Compound & Case & Method & Mean W-W anchoring bond length, pre-kick [Å] & Length of the W-O bond anchoring it to the surface prior to recoil [Å] & q$_{Bader}$ of the kicked W (before the kick) [e] & Mean Bader charge ⟨q_O⟩ of its bonding partners before the recoil [e] & Mean Bader charge ⟨q_W⟩ of its bonding partners before the recoil [e] \\
\hline
O/W(110) at a coverage of 3.5 atoms/nm² & recoil ejection of W from the surface, kick along the outward normal to the W atom, which has 10 W-W and 1 W-O bonds to the surface and lies 1.15 Å below the highest atom, 0.85 nm² cell at 0 K & r²SCAN & 2.91 & 2.06 & 0.29 & -1.08 & 0.13 \\